Computed values

* Ti5As2S (Pbam): rMS-RPBEl (remark: doubtful: it includes the strain energy of another functional's geometry) formation energy -1.0 eV per atom
* GeMoZr (Pnma), (1 0 0) face, 3.5 Å film: PBEsol calculated band gap 0.0 eV
* O4SnSr2 (Cmce), Cu on the Sn site, 1 in 4: r²SCAN+rVV10 net spin moment of the cell 1 μB, largest spin moment on one atom 0.520 μB
* Cr3Ru (P4/mmm): MS-PBEl (remark: doubtful) density of states within about 0.4 eV of the Fermi level 0.724 states/eV per atom, spin polarisation near the Fermi level 34.05 %, largest spin moment on one atom 1.439 μB
* Tl2MnSnTe4 (I-42m), (100) surface, 8.4 Å film: HSE06 (remark: not the ground state) largest spin moment on one atom 4.639 μB
* IrLa3Pt2 (C2/m): r²SCAN lattice constant a 13.90 Å, lattice constant b 4.597 Å, lattice constant c 9.812 Å
* Heusler Co2FeGe, Ti on the Co site, 1 in 16: r²SCAN (remark: doubtful) lattice constant a 5.725 Å, mean distance from the doped site to its 8 nearest neighbours 2.534 Å, change in volume per atom 1.114 %
* Ba3Sr2Sb3 (P63/mcm), Y substituting for Sr, 1 in 12: HSE06 density of states within about 0.4 eV of the Fermi level 0.379 states/eV per atom
* Cu5IrZr6 (Cmmm), (0 1 0) face, 20.4 Å film: PET-OMat-S (machine-learned potential) (remark: doubtful: the cells may differ in a second way, such as a distortion that only some of them made, so their differences needn't come from the stated change) surface energy 1.5 J/m²
* fergusonite LaNbO4, Se on the O site (site 2 of 2), 1 in 16: BEEF-vdW (remark: doubtful: it includes the strain energy of another functional's geometry) substitution energy 4.7 eV
* C3Cr2Ti2 (R-3m), (10-11) face, 5.1 Å film: r²SCAN (remark: doubtful: the reference from which the result counts may be unsound) surface energy 2.8 J/m²
* LaAg2Al2 (P4/nmm), (100) surface, 6.6 Å film: r²SCAN work function 3.6 eV
* Bi3Pd12Pt (P4/mmm), neutral vacant Pd site (site 1 of 5), 32-atom cell, from the pure elements: PBEsol formation energy 1.7 eV
* Ba2HfS2Se2 (I4/mmm), (0 0 1) face, 16.2 Å film: HSE06 mean distance to the nearest neighbour 2.765 Å, distance between the film's outermost nuclei 13.64 Å, shortest distance between two atoms 2.481 Å
* MgTi2Zr3 (P4/mmm): OFR2 (remark: doubtful: it includes the strain energy of another functional's geometry) formation energy 0.0 eV per atom
* AsGeNb (P4/nmm), neutral native Ge interstitial, 24-atom cell, from the pure elements: r²SCAN formation energy 5.8 eV
* NO2Zr8, (10-10)-oriented slab, about 12 Å thick (on the ordered crystal's own axes), with C for the outermost O: HSEsol density of states within about 0.2 eV of the Fermi level 0.461 states/eV per atom
* Au3GeMg4 (P4/mmm), neutral Mg-on-Au antisite defect (next to 6 Au and 8 Mg), 32-atom cell, from the pure elements: r²SCAN formation energy 1.0 eV
* Br3CsIn (P-1), (0 1 0) face, 15.0 Å film: MS1 calculated band gap 3.1 eV
* MgPd3P (P-1), neutral P-on-Pd antisite (site 1 of 3), 30-atom cell, from the pure elements: optPBE-vdW (remark: doubtful: it includes the strain energy of another functional's geometry) formation energy 1.4 eV
* CdN2Si (Pna2_1), (0 1 0) face, 6.7 Å film: HSE06 surface energy 1.8 J/m²
* Ge8MoNb2Ta (Pm), neutral native Ta interstitial, 24-atom cell: optB88-vdW density of states within about 0.4 eV of the Fermi level 0.257 states/eV per atom
* AuBaInZn (R3m), (11-20) face, 11.4 Å film: PET-MAD-S 1.6 (machine-learned potential) surface energy 0.7 J/m²
* Ba4AsP (P4/mmm), (101) surface, 4.4 Å film: r²SCAN surface energy 0.4 J/m²